DFT results

r2SCAN run on TiB2 [P6/mmm], W migration by the interstitial mechanism (remark: not checked against measurements; may not be converged with the cell's size) finished: solution energy at the highest saddle (against bulk W) = 14.93 eV
r2SCAN run on titanium(III) nitride [Fm-3m], Ag diffusion via vacancies, Ti-site substitutional–vacancy pair, vacancy also on the Ti site (remark: this method missed its lab check) finished: activation energy of diffusion at a fixed vacancy concentration = 3.34 eV
transition-state theory on r2SCAN+rVV10 run on Cu(111) (clean surface), ethanethiol adsorbed, A = 0.88 nm² per cell finished: Arrhenius activation energy of molecular desorption (250 °C) = 0.84 eV, log10 of the prefactor of molecular desorption in s⁻¹ (250 °C) = 16.3, log10 of the rate constant of molecular desorption in s⁻¹ (150 °C) = 6.3, log10 of the rate constant of molecular desorption in s⁻¹ (250 °C) = 8.3, log10 of the rate constant of molecular desorption in s⁻¹ (350 °C) = 9.5, log10 of the rate constant of molecular desorption in s⁻¹ (450 °C) = 10.4
optB88-vdW//r2SCAN+rVV10 run on Ru(0001) (clean surface), reaction [C5H14NSi]* + HfI4 → I* + [C5H14NSi]HfI3* at a full inhibitor layer of (dimethylamino)trimethylsilane (bound by SiMe3(NMe2) → SiC5H14N* + ½ H2; 1.9 per nm²), A = 1.57 nm² per cell (remark: not checked against measurements; an unconfirmed saddle) finished: transition-state energy (relative to the separated reactants) = 0.02 eV, activation barrier (from the adsorbed state) = 0.57 eV
PBE0-D3(BJ) run on gaseous CoF2 finished: dipole moment = 0.00 D, HOMO energy = -8.89 eV, calculated HOMO-LUMO gap = 4.93 eV, zero-point energy = 10.2 kJ/mol, standard entropy at 298 K = 261 J/(mol K), harmonic wavenumber of the strongest infrared band = 771 cm-1
r2SCAN ΔSCF run on indium gallium zinc oxide [P2/m], Sb-for-Ga substitution, Ga and Zn ordered in rows, charge +2, atom: Zn with 5 O at 1.93 to 2.46 Å, 3.3 Å from the defect (remark: such values missed their lab check, which had only other elements) finished: core-level Zn 2p binding-energy shift (relative to the perfect crystal) = 1.01 eV, initial-state part of the Zn 2p shift (relative to the perfect crystal) = 1.04 eV, final-state (screening) part of the Zn 2p shift (relative to the perfect crystal) = -0.03 eV
harmonic transition-state theory on rev-vdW-DF2 run on formation of Al(CH3CH(CH2)CH3)2Cl* and TaCl4* from Al(CH3CH(CH2)CH3)2* and TaCl5* on the Al termination of Al3Ta(110) (remark: this method missed its lab check on barriers; a lower minimum lies just before the saddle) finished: log10 of the forward rate constant in s⁻¹ (200 °C, per site at unit coverages) = 10.8, log10 of the forward rate constant in s⁻¹ (300 °C, per site at unit coverages) = 11.0, log10 of the forward rate constant in s⁻¹ (400 °C, per site at unit coverages) = 11.2
ωB97M(2)//PBE0-D3(BJ) run on gas-phase reaction La(OiPr)3 → LaH(OiPr)2 + Me2CO (remark: not checked against measurements) finished: reaction enthalpy at 298 K = 232.9 kJ/mol
rev-vdW-DF2//r2SCAN+rVV10 run on Si(100)-(2×1):Cl with one Cl on each dimer atom, etch step (*Si)GeCl3 + Cl(g) → *Si• + GeCl4(g) (Cl• breaking the last Ge-Si back bond, from the Ge side; once the site has reacted with 2 Cl2; Ge in place of the reacting Si atom), surface area of 1.18 nm² per cell (remark: r2SCAN+rVV10 missed its lab check on barriers; a lower path may exist; includes the strain of a crowded layer; its electronic state is in doubt; semilocal DFT tends to lower or remove radicals' barriers) finished: reverse barrier (from the adsorbed products) = 3.68 eV
transition-state theory on HSE06-D3(BJ)//r2SCAN+rVV10 run on amorphous WO3 with 4.1 OH/nm² (model of the native oxide on W), reaction Ru(dmbd)(CO)3 → Ru(dmbd)(CO)2* + CO (Ru(dmbd)(CO)3 = tricarbonyl(2,3-dimethylbutadiene)ruthenium), at a gas pressure of 10 Pa, in a 1.46 nm² simulation cell (remark: r2SCAN+rVV10 missed its lab check on sticking probabilities; a lower path may exist; one patch of a glass that a learned potential made) finished: log10 of the net rate per site in s⁻¹, ignoring competing reactions (150 °C) = -11.4, log10 of the net rate per site in s⁻¹, ignoring competing reactions (250 °C) = -9.4, log10 of the net rate per site in s⁻¹, ignoring competing reactions (350 °C) = -8.1, log10 of the net rate per site in s⁻¹, ignoring competing reactions (450 °C) = -7.0
HSE06 run on β-Ga2O3 [C2/m], vacancy of Ga, charge +1, spin 1, on the Ga site with 4 O at a mean 1.84 Å, about C1 symmetry (remark: a lower, rearranged state exists; the state is in doubt) finished: net spin on all the Ga atoms = -0.02 electrons, net spin on all the O atoms = 2.02 electrons
HISS run on C on O's site near the interface of amorphous SiO2 on amorphous InGaZnO4 (model 2), 1.7 Å into the a-SiO2 from interface 1 (remark: one site in one model; shallow levels aren't counted) finished: stable charge with the Fermi level at the VBM of amorphous InGaZnO4 = 2 e, stable charge with the Fermi level at the CBM of amorphous InGaZnO4 = 1 e
HSE06-D3//r2SCAN+rVV10 run on H2S adsorbed on AlN(10-10), with one NH2 on each top Al and one H on each top N, coverage 1.08 per nm², reacted: split into SH (unbound) and H (on N), 1 S-H bond opened (remark: not checked against measurements; other products may be lower) finished: reactive adsorption energy from the gas (negative if exothermic) = -0.75 eV
r2SCAN run on monoclinic HfO2 [P21/c], interstitial Mo, net spin 1 μB at charge +1 and 0 μB at charge 0 (remark: the spin is unsure; the host also self-traps holes; such values missed their lab check) finished: emission width at 0 K (hole capture at charge 0) = 0.46 eV
scalar-relativistic ωB97M-V run on isolated system of one neutral molybdenum atom and one neutral tungsten atom, lowest state found, E(AB) − E(A) − E(B) (remark: not checked against measurements) finished: interaction energy (0.8 Å apart) = 617.1 eV, interaction energy (0.9 Å apart) = 362.9 eV, interaction energy (1 Å apart) = 214.4 eV
rev-vdW-DF2 run on adsorbate-free Pt(111) surface, ordered monolayer of the thiol C12H10S (R-SH → RS* + ½ H2, R = biphenyl-4-yl), 3.75 × 10¹⁴ molecules/cm², 1 per cell finished: mean number of bonds to the surface = 3 per molecule, mean bond length from the molecule's S to the surface's Pt = 2.51 Å
HSE06 run on indium mononitride, interstitial Cu (remark: a lower state may be missing; this method missed its lab check) finished: highest stable charge = 1 e, lowest stable charge = 0.00 e
ωB97M-V//PBE0-D3(BJ) run on gas-phase reaction Zr(OMe)3(OEt) → Zr(OH)(OMe)3 + C2H4 (remark: not checked against measurements) finished: activation enthalpy at 298 K (one step) = 276.4 kJ/mol, Gibbs energy of activation at 298 K and 1 bar (one step) = 273 kJ/mol, Gibbs energy of activation at 500 K and 1 bar (one step) = 270 kJ/mol, Gibbs energy of activation at 700 K and 1 bar (one step) = 267 kJ/mol
transition-state theory on rev-vdW-DF2//r2SCAN+rVV10 run on a-SiO2 (4.1 OH/nm²), tricarbonyl(1,3-cyclohexadiene)ruthenium adsorbed, at a gas pressure of 10 Pa, in a 1.45 nm² simulation cell (remark: not checked against measurements; one patch of a glass that a learned potential made; the slab has a lower form) finished: log10 of the equilibrium fractional coverage by the intact molecule, ignoring reactions (250 °C) = -8.1
HSE06 run on As vacancy near where Al2O3 meets the cation-terminated (001) face of In0.5Ga0.5As, interface 2: lower cation-terminated In0.5Ga0.5As(001) against Al2O3, depth in In0.5Ga0.5As: 7.9 Å, nearest neighbors of site: 2 Ga + 2 In (remark: one site in one model; one charge is only metastable; this method missed its lab check) finished: transition level above valence band of In0.5Ga0.5As (+1/0) = 0.76 eV, transition level below conduction band of In0.5Ga0.5As (+1/0) = -0.24 eV, transition level above valence band of amorphous Al2O3 (+1/0) = 2.64 eV, transition level below conduction band of amorphous Al2O3 (+1/0) = 2.79 eV, transition level above valence band of In0.5Ga0.5As (+1/-1) = 0.71 eV, transition level below conduction band of In0.5Ga0.5As (+1/-1) = -0.19 eV
ωB97M-V/SMD//B3LYP-D4 run on oxidation of the Si-H bond in the SiGe cluster model SiH2(GeH3)-H by aqueous peracetic acid, stepwise oxidation mechanism, 3 additional explicit waters, etchant concentration 1 mol/L (remark: this method missed its lab check; in ωB97M-V/SMD it lies below a neighboring minimum, so is no barrier from that side) finished: Gibbs energy of the first transition state relative to the separated reactants (Si-O forms and 2 H transfers, 25 °C) = 86.0 kJ/mol
r2SCAN run on a-In–Ga–Zn–O with cation ratio In:Ga:Zn = 1:3:6, O atom (bonded to 2 In and 1 Zn; 3.05 Å from the defect) at interstitial H (charge -1; as a hydroxyl; nearest metals Ga at 2.4 Å, Zn at 2.6 Å, In at 2.7 Å, In at 2.7 Å and Zn at 3.0 Å) (remark: such values missed their lab check; a learned potential made the glass; metals trap two of the electrons, and in HSE06 such forms are almost never as stable as charge +1; the sign means little, as η is near 1) finished: quadrupole coupling C_Q of ¹⁷O = -4.51 MHz, field-gradient asymmetry η = 0.96
LC-ωPBE-D3(BJ)/SMD//B3LYP-D4 run on formation of GeH2F(GeH3) and H2 from HF and GeH3(GeH3) in aqueous solution, 1 mol dm⁻³ in pure water, undissociated forms, no explicit solvent (remark: checked against only a few measurements; the continuum hydrates HF too weakly) finished: Gibbs energy of reaction at 25 °C = -25.3 kJ/mol
one-shot HSE06 on r2SCAN+rVV10 orbitals and geometries run on a free-standing (011) film of 4 cation layers cut from polar orthorhombic (Pca21) ZrO2, polar axis c, with 3 H2O taken up on each face and 1 × (H⁺ taken off on the positive face and H⁺ added on the negative face) per 38 Å² cell (remark: this method missed its lab check; some molecules are loosely bound and turn easily; sensitive to the arrangement of H; the k-mesh can miss a band edge) finished: ionisation energy (from the bulk band edge, polarization's positive face) = 7.54 eV, ionisation energy (from the bulk band edge, polarization's negative face) = 7.51 eV
transition-state theory on ωB97M-V//PBE0-D3(BJ) with Lindemann falloff run on gas-phase reaction Sc(Me-amd)3 → Sc(CH3NC(CH2)NCH3)(Me-amd) + HMe-amd, HMe-amd: N,N'-dimethylacetamidine, Me-amd: N,N'-dimethylacetamidinate (remark: this method missed its lab check on main-group rates; the saddle lies below the separated products) finished: log10 of an upper bound on the rate constant in s⁻¹ (300 °C, in 100 Pa of N2) = -7.0
PBE0-D3(BJ) run on the gas-phase reaction Zn(C2H5)(acac) → ZnH(acac) + C2H4, acac: acetylacetonate finished: magnitude of the transition state's imaginary frequency = 809 cm-1, C-H distance in the transition state (breaking bond) = 1.665 Å, Zn-C distance in the transition state (breaking bond) = 2.096 Å, Zn-H distance in the transition state (forming bond) = 1.671 Å
r2SCAN+rVV10 run on wurtzite polymorph of Al0.67Sc0.33N with P substituting for 8.33 of every 100 anions, fully relaxed, single Al32Sc16P4N44 SQS, single domain (remark: not checked against measurements) finished: piezoelectric constant e33 = 1.87 C/m², piezoelectric constant e31 = -0.60 C/m², piezoelectric constant e15 = -0.23 C/m², piezoelectric constant e31,f of a clamped film = -1.49 C/m²
transition-state theory on r2SCAN+rVV10 run on a single Mo adatom at a close-packed step of Ir(100) (remark: this method missed its lab check on barriers) finished: rate per path of descending the step by a hop (25 °C) = 5.8e-18 s⁻¹, rate per path of descending the step by a hop (100 °C) = 5.8e-12 s⁻¹, rate per path of descending the step by a hop (250 °C) = 4e-05 s⁻¹, rate per path of descending the step by a hop (400 °C) = 0.25 s⁻¹
RPBE//rev-vdW-DF2 run on H2* on Ni(111) (remark: the same calculation in rev-vdW-DF2 missed its lab check) finished: adsorption energy (negative if bound) = 0.00 eV
ωB97M-V//ωB97X-D3(BJ) run on gas-phase dissociation Mo(MeCp)(CO)2(NO) → Mo(MeCp)(CO)2 + NO (remark: not checked against measurements; far from the other functionals) finished: bond dissociation energy at 0 K = 3.09 eV
ωB97M-V//ωB97X-D3(BJ) run on the gas-phase ion-pair formation e⁻ + In(OiPr)3 → In(OiPr)2⁻ + OiPr⁺ (rearranged) + e⁻ (remark: not checked against measurements) finished: thermochemical threshold energy at 0 K = 6.06 eV
transition-state theory on HSE06-D3(BJ)//r2SCAN+rVV10 run on a-TiO2 (4.1 OH/nm²), reaction O-H* + Ru(tmm)(CO)3 → O-Ru(CO)3(tmm·H)* (Ru(tmm)(CO)3 = tricarbonyl(trimethylenemethane)ruthenium) at a full inhibitor layer of aniline (bound by aniline + OH* → C6H6N* + H2O; 2.7 per nm²), at a gas pressure of 10 Pa, in a 1.46 nm² simulation cell (remark: not checked against measurements; an unconfirmed saddle; one patch of a glass that a learned potential made; with estimated vibrations) finished: Arrhenius activation energy of the reaction from the adsorbed state (250 °C) = 1.61 eV, log10 of the rate constant of the reaction from the adsorbed state in s⁻¹ (250 °C) = -3.0, log10 of the reaction probability per collision (250 °C) = -12.3